- HfMg2GeO6 in R3, No. 146: DFT-r2SCAN energy of mixing ΔE_mix (reference states: MgGeO3 and MgHfO3, both in space group R-3) 30.83 meV per atom